DFT results

PBEsol run on Ga4NP2As (Cm), +3% uniaxial strain along [001] finished: strain-induced change in total energy = 6.947 meV atom⁻¹, tension-positive uniaxial stress = 4.030 GPa
PBEsol run on CuC2N3 (Pnma), +2% biaxial strain in the (001) plane finished: strain-induced change in total energy = 0.165 meV atom⁻¹, direction-averaged in-plane stress σip (positive for tension) = 0.360 GPa
LDA run on wurtzite ZnPo, +2% (0001) biaxial strain finished: strain-induced change in total energy = 6.955 meV atom⁻¹, direction-averaged in-plane stress σip (positive for tension) = 1.761 GPa
r2SCAN run on Lu3O (P63/mcm), -1.6% biaxial strain in the (10-10) plane (remark: doubtful) finished: strain-induced change in total energy = 5.218 meV atom⁻¹
PET-OMAD-S (machine-learned potential) run on YBiO₂Se (Cmcm, orthorhombic), (100) biaxial strain, ε∥ = +2.4%, ε⊥ = 0 finished: strain-induced change in total energy = 11.24 meV atom⁻¹, direction-averaged in-plane stress σip (positive for tension) = 4.170 GPa
SevenNet-l3i5+D3(BJ) (machine-learned potential) run on Bi₂O₂ClBr, 2D sheet, in-plane strain: -1%, biaxial finished: strain-induced change in total energy = 1.984 meV atom⁻¹, average in-plane stress (tensile positive) = -1.294 N/m
SevenNet-0 (machine-learned potential) run on Ca₂CoNi₃ (C2/m, monoclinic), uniaxially strained by +3.6% along [010], zero transverse strain finished: strain-induced change in total energy = 7.883 meV atom⁻¹, tension-positive uniaxial stress = 4.346 GPa
PBEsol run on MgCd₂Hg₂Te₅ (I4̄m2, tetragonal), uniaxially strained by +2% along [001], zero transverse strain finished: strain-induced change in total energy = 2.047 meV atom⁻¹, tension-positive uniaxial stress = 0.973 GPa